{"compound": "transition state of sulfur in-diffusion at the scandium-terminated ScSi(010) surface", "system": "axes c < a < b, 1.7 S atoms/nm², between its most stable site on the surface and that up to 2.15 Å deep", "method": "rev-vdW-DF2", "remark": "run without spin, though it may be magnetic; a whole plane shifted sideways, so it may depend on the slab's size; the saddle leads to a state with a displaced host atom", "height of S above the clean surface's top atoms [Å]": -2.49, "distance from S to the nearest Si [Å]": 2.14, "distance from S to the nearest Sc [Å]": 2.41, "Bader charge of S [e]": -1.50}